| Crystal | Case | Theory | Remark | Adsorption energy of the reacted state relative to the gas-phase molecule (negative if exothermic) [eV] |
|---|---|---|---|---|
| MeOH adsorbed on GaN(0001), with three Cl for every four top Ga atoms | coverage 0.95 per nm², reacted: its O on 1 Ga, Cl came loose from the slab, and in the surface 6 Ga-Cl bonds opened and 2 Ga-Cl bonds formed | rev-vdW-DF2//r²SCAN+rVV10 | not checked against measurements; the slab has an unscreened polarization field; other products may be lower | -0.49 |
| iPrOH adsorbed on hydroxylated wurtzite ZnO(0001), with 5.6 bridging OH per nm² | coverage 0.92 per nm², reacted: split into C3H7O (on Zn) and H (on O), 1 O-H bond opened | rev-vdW-DF2//r²SCAN+rVV10 | not checked against measurements; the slab has an unscreened polarization field; other products may be lower | -1.30 |
| adsorbed SiHCl3 on clean InP(110) | coverage 0.68 per nm², reacted: split into SiHCl2 (on P) and Cl (on In), 1 Si-Cl bond opened | rev-vdW-DF2//r²SCAN+rVV10 | the same calculation in r2SCAN+rVV10 missed its lab check; other products may be lower | -1.25 |
| HBr over fluorinated c-In2O3(111) (bixbyite, 10.1 F per nm²) | coverage 0.56 per nm², reacted: split into Br (on In) and H (on F), 1 Br-H bond opened | ωB97M-V//r²SCAN+rVV10 | not checked against measurements; one of several forms of this termination; other products may be lower | -1.64 |
| SiH3(NMe2) adsorbed on zinc-blende ZnS(110), with one H2S for each top Zn, a third of them split into SH and H | coverage 0.82 per nm², reacted: SiC2H10N (with H from the surface, unbound) | r²SCAN+rVV10 | not checked against measurements; the surface is metastable, as it has a lower form; other products may be lower | -0.88 |
| acetic acid adsorbed on hydroxylated monoclinic ZrO2(-111), with 2.3 terminal OH, 2.3 bridging OH and 2.3 H2O per nm² | coverage 0.75 per nm², reacted: split into C2H3O2 (on Zr) and H (on O), 1 O-H bond opened | ωB97M-V//r²SCAN+rVV10 | not checked against measurements; other products may be lower | -1.78 |
| MgCp2 + clean Pd(111) adsorption system | coverage 0.95 per nm², reacted: split into MgC5H5 (on Pd) and C5H5 (on Pd), 5 Mg-C bonds opened | r²SCAN+rVV10 | this method missed its lab check | -3.60 |
| HBr adsorption complex on OH-covered amorphous Ta2O5, with 4.7 OH groups/nm² | coverage 0.79 per nm², reacted: split into Br (on Ta) and H (on O), 1 Br-H bond opened | rev-vdW-DF2//r²SCAN+rVV10 | not checked against measurements; one small patch, and a learned potential made the glass; the surface is metastable, as it has a lower form; other products may be lower | -1.31 |
| GaEt3 adsorbed on bare rutile TiO2(110) | coverage 0.87 per nm², reacted: split into GaC4H10 (on O) and C2H5 (on O), 1 Ga-C bond opened | rev-vdW-DF2//r²SCAN+rVV10 | not checked against measurements; electrons probably enter the slab's conduction band, so it's sensitive to the cell and method; depends on the slab's thickness; other products may be lower | -1.82 |
| NF3 adsorbed on a free monolayer of MoS2, with one top S in 16 missing | coverage 0.72 per nm², reacted: split into NF2 (unbound) and F (on Mo), 1 F-N bond opened | HSE06-D3//r²SCAN+rVV10 | not checked against measurements; other products may be lower | -1.96 |
| NF3/a-HfO2 (6.7 F nm⁻²) | coverage 0.84 per nm², reacted: split into NO (with O from the surface, unbound) and 3 × F (on Hf), 3 F-N bonds opened | rev-vdW-DF2//r²SCAN+rVV10 | not checked against measurements; one small patch, and a learned potential made the glass; the surface is metastable, as it has a lower form; other products may be lower | -4.74 |
| ZnEt2 adsorbed on AlN(0001), with three F for every four top Al atoms | coverage 1.00 per nm², reacted: split into ZnC2H5 (on F) and C2H5 (on Al), 1 Zn-C bond opened | r²SCAN+rVV10 | not checked against measurements; the slab has an unscreened polarization field; other products may be lower | -3.19 |
| HNMe2 adsorbed on α-quartz SiO2(10-10) with 7.6 vicinal silanols per nm² | coverage 0.76 per nm², reacted: C2H8N (with H from the surface, unbound) | ωB97M-V//r²SCAN+rVV10 | the same calculation in r2SCAN+rVV10 missed its lab check; other products may be lower | -0.89 |
| trimethylchlorosilane adsorbed on clean TaC(100) | coverage 0.78 per nm², reacted: split into SiC3H9 (on C and Ta) and Cl (on Ta), 1 Si-Cl bond opened | rev-vdW-DF2 | the same calculation in r2SCAN+rVV10 missed its lab check; other products may be lower | -1.15 |
| acetylacetone (enol) adsorbed on bare α-Al2O3(1-102) | coverage 0.82 per nm², reacted: split into C5H7O2 (on Al) and H (on O), 1 O-H bond opened | r²SCAN+rVV10 | other products may be lower | -3.03 |
| SiH3(NiPr2) adsorbed on bare Cu(100) | coverage 0.99 per nm², reacted: split into SiC6H16N (on Cu) and H (on Cu), 1 Si-H bond opened | r²SCAN+rVV10 | this method missed its lab check; other products may be lower | -1.88 |
| Hf(NEtMe)4 adsorbed on fluorinated rutile SnO2(110), with 4.7 terminal F and 4.7 bridging F per nm² | coverage 0.58 per nm², reacted: its Hf on 2 F, rearranged, and in the adsorbate 1 N-N bond formed | RPBE-D3//r²SCAN+rVV10 | not checked against measurements; electrons probably enter the slab's conduction band, so it's sensitive to the cell and method; depends on the slab's thickness; other products may be lower | -3.60 |
| SiH3(NiPr2) on Ge(100)-(2×1) where every dimer carries one OH on one atom and one H on the other, the OH always on the same side of the row | coverage 0.78 per nm², reacted: split into SiC6H17NO (with OH from the surface, unbound) and H (on Ge), 1 Si-H bond opened | r²SCAN+rVV10 | not checked against measurements; other products may be lower | -1.57 |
| adsorbed XeF2 on clean GaAs(110) | coverage 0.74 per nm², reacted: split into Xe (unbound), F (on Ga) and F (on As), 2 Xe-F bonds opened | HSE06-D3//r²SCAN+rVV10 | the same calculation in r2SCAN+rVV10 missed its lab check | -5.17 |
| Si2H6 precursor or reactant on an unpassivated β-Si3N4(0001) surface | coverage 0.67 per nm², reacted: split into SiH2 (on N and Si), H (on Si) and SiH3 (on N and Si), 1 Si-H and 1 Si-Si bonds opened | HSE06-D3//r²SCAN+rVV10 | not checked against measurements; the surface is metastable, as it has a lower form; other products may be lower | -7.17 |
| adsorbed SiH2Cl2 on clean GaSb(110) | coverage 0.63 per nm², reacted: split into SiH2Cl (on Sb) and Cl (on Ga), 1 Si-Cl bond opened | HSE06-D3//r²SCAN+rVV10 | the same calculation in r2SCAN+rVV10 missed its lab check; other products may be lower | -1.22 |
| Pt(MeCp)Me3 adsorbed on bare TiN(111), ending in Ti | coverage 1.08 per nm², reacted: split into PtC8H11 (on Ti), 2 × H (on Ti) and CH3 (on Ti), 4 Pt-C and 2 C-H bonds opened | r²SCAN+rVV10 | this method missed its lab check; the slab's magnetism is unchecked; the slab's magnetism is probably much exaggerated; other products may be lower | -10.29 |
| GaMe3 adsorbed on bare tetragonal W2N(001), of the β-Mo2N type | coverage 0.68 per nm², reacted: split into GaCH3 (on W) and 2 × CH3 (on W), 2 Ga-C bonds opened | rev-vdW-DF2 | the same calculation in r2SCAN+rVV10 missed its lab check; the surface is metastable, as it has a lower form; other products may be lower | -3.14 |
| Hf(NMe2)4 adsorbed on bare tetragonal SrTiO3(001), TiO2-ended | coverage 0.83 per nm², reacted: split into HfC6H18N3 (on O and Ti) and C2H6N (on Ti), 1 Hf-N bond opened | RPBE-D3//r²SCAN+rVV10 | not checked against measurements; the real surface's reconstruction is left out; other products may be lower | -4.74 |